{"compound": "K3Au4Zn5", "space_group": "P-3m1", "system": "wavelength: 633, thickness: 10", "method": "r2SCAN+rVV10, from the optical spectrum", "intraband plasma frequency [eV]": 5.08}
{"compound": "Zr5Sb4", "space_group": "P6_3/mcm", "method": "r2SCAN+rVV10, from the Fermi surface", "mean plasma frequency [eV]": 3.08}
{"compound": "indium oxyiodide (InOI)", "space_group": "Pmmn", "method": "rev-vdW-DF2", "volumetric mass density [g/cm^3]": 5.81, "decomposition energy ΔEd (compound minus competing phases) [meV/atom]": 32}
{"compound": "Cs2NaIrF6", "space_group": "Fm-3m", "method": "HSE06", "computed energy gap [eV]": 4.51}
{"compound": "KAlSn", "space_group": "Pnma", "method": "r2SCAN", "volumetric mass density [g/cm^3]": 3.69, "decomposition energy ΔEd (compound minus competing phases) [meV/atom]": 44, "energy of cohesion [eV atom⁻¹]": 2.77, "Fermi-level density of states [per eV per atom]": 0.04}
{"compound": "RbLiHfTe3", "space_group": "Cmcm", "method": "r2SCAN", "net magnetization [μB per atom]": 0.00}
{"compound": "Bi2SnTe2", "space_group": "P-3m1", "system": "compare: elements", "method": "RPBE", "V0 (RPBE) [Å^3/atom]": 37.22, "RPBE formation energy [eV atom⁻¹]": -0.183}
{"compound": "Hg2Sn3S8", "space_group": "R-3m", "method": "r2SCAN+rVV10", "volumetric mass density [g/cm^3]": 5.56, "decomposition energy ΔEd (compound minus competing phases) [meV/atom]": 49, "energy of cohesion [eV atom⁻¹]": 3.19}